Calculated properties

BaMg2Ni3 [P4/mmm, #123] by r2SCAN+rVV10 -> density of electronic states g(E) within roughly 0.2 eV on either side of the Fermi level 0.760 states/eV per atom
LiZr3O6 [Cm, #8] by MACE-MPA-0 (machine-learned potential) -> K_0 125 GPa
MnAl6 [Cmcm, #63] by DFT-LDA -> density of electronic states g(E) within roughly 0.4 eV on either side of the Fermi level 0.338 states/eV per atom
C5H8NO3PS [P2_1/c, #14], at 3 gigapascals by DD-r2SCANH -> calculated direct gap E_g,dir 5.273 eV
MgCo2BiO6 [R3, #146] by PET-OMat-S (machine-learned potential) -> elastic modulus C44 76.12 GPa, Poisson's ratio from the Hill-averaged bulk and shear moduli 0.278, longitudinal sound velocity v_l (polycrystalline) 5.655 km/s, polycrystalline transverse sound velocity 3.138 km/s, θ_D^el 475.0 K
In2GaPBi2 [I-4m2, #119], shear strain of +3.6% between the [001] and [110] directions by DFT-LDA -> density of electronic states g(E) within roughly 0.2 eV on either side of the Fermi level 0.108 states/eV per atom, E(ε) − E(0) 3.456 meV/atom, shear stress 1.029 GPa
CsHgCl3 [Pm-3m, #221], at the lattice parameters of CsPbCl3 by MACE-MPA-0 (machine-learned potential) (remark: without LO-TO splitting) -> maximum zone-center phonon frequency (no LO-TO splitting) 103 cm^-1
AuAg4 [I4/m, #87] by r2SCAN meta-GGA -> length of lattice vector a 6.478 Å, c-axis lattice parameter 4.129 Å, crystallographic density D_x 12.04 g cm⁻³, mean NN distance 2.893 Å
Hf3Si [Cmcm, #63] by GGA-PBEsol -> density of electronic states g(E) within roughly 0.2 eV on either side of the Fermi level 0.620 states/eV per atom
Rb2SiAsP [Ima2, #46] by HSE06 hybrid DFT -> crystallographic density D_x 3.227 g cm⁻³, mean NN distance 2.764 Å, length of lattice vector a 6.275 Å, unit-cell edge length b 13.72 Å, c-axis lattice parameter 7.290 Å, ⟨d_NN⟩ (Rb site, 10-fold coordination) 3.643 Å
Zr2PdCu [P4/mmm], +1% uniaxial strain along [110] by PET-OMAD-S (machine-learned potential) (remark: doubtful: it relaxed to a cell whose proportions differ from the given one's by over 8%) -> E(ε) − E(0) 0.362 meV/atom, uniaxial normal stress (compression negative) 0.713 GPa
Co3Ni5 [P4/mmm, #123] by MACE-MPA-0 (machine-learned potential) -> formation enthalpy 0.00 eV atom⁻¹
Nb2MoCrN4 [P-6m2, #187] by SevenNet-l3i5 (machine-learned potential) -> K_0 296 GPa
AlTe [C2/m], on the lattice of GaTe by PBEsol+D3(BJ) -> conduction-band effective mass 0.26 m₀
CaMn2O5 [Pmmn], +3% uniaxial strain along [001] by r2SCAN meta-GGA -> net magnetization 0.00 μ_B/atom
PtNi7 [P-6m2, #187], under biaxial strain of +2.4% in the (0001) plane by GGA-PBEsol -> net magnetization 0.61 μ_B/atom
Fe5Si [P-62m], +1% biaxial strain in the (0001) plane by MACE-MPA-0 (machine-learned potential) -> volume 11.5 Å3/atom
SrPtBr6 [R-3m, #166] by r2SCAN+D3(BJ) -> calculated bandgap energy 1.20 eV
Ca3Cr2O7 [I4/mmm, #139] by TASK (remark: not the ground state) -> net magnetization 0.33 μ_B/atom
Ba4GaTaO8 [Cmmm, #65] by GGA-PBEsol (remark: doubtful) -> directionally averaged hole effective mass (harmonic mean) 1.373 m₀
PtNi2CuRu4 [P4mm, #99] by GGA-PBEsol (remark: without LO-TO splitting) -> maximum zone-center phonon frequency (no LO-TO splitting) 261 cm^-1
RbTiBr3 [P6_3/mmc, #194], under biaxial strain of -2.4% in the (11-20) plane by GGA-PBEsol -> strain along the (11-20) plane normal 2.205 %
HfPo [P6_3/mmc, #194] by rev-vdW-DF2 (remark: doubtful: the average over energy may be far from the value at the Fermi level itself, and can even change the other way) -> density of electronic states g(E) within roughly 0.2 eV on either side of the Fermi level 0.501 states/eV per atom
C8H12O4 [P-1, #2], at 2 gigapascals by DD-r2SCANH -> calculated direct gap E_g,dir 7.181 eV